DFT results

B2 VRu; PET-OMAD-S (machine-learned potential); formation energy from the elements -0.23 eV/atom
Mn<sub>2</sub>Ni<sub>4</sub>InSb [R-3m, rhombohedral]; PET-OMat-S (machine-learned potential); formation energy from the elements -0.13 eV/atom
HfZrC<sub>2</sub> [P4/mmm, tetragonal]; PBE; formation energy from the elements -0.97 eV/atom
WTi3Se5Te3 [P3m1]; r2SCAN (remark: doubtful: it includes the strain energy of another functional's geometry); formation energy from the elements -0.81 eV/atom
TaMoN2 [P3m1]; PBEsol; formation energy from the elements -0.92 eV/atom
In<sub>4</sub>P<sub>3</sub>As [Cm, monoclinic]; SCAN (remark: doubtful: it includes the strain energy of another functional's geometry); formation energy from the elements -0.32 eV/atom
La<sub>2</sub>Ag<sub>3</sub>Pd<sub>3</sub>Al<sub>4</sub> [Amm2, orthorhombic]; MACE-MPA-0 (machine-learned potential); formation energy from the elements -0.62 eV/atom
Na<sub>2</sub>TaNbO<sub>6</sub> [C2, monoclinic]; r²SCAN+rVV10 (remark: doubtful: it includes the strain energy of another functional's geometry); formation energy from the elements -2.76 eV/atom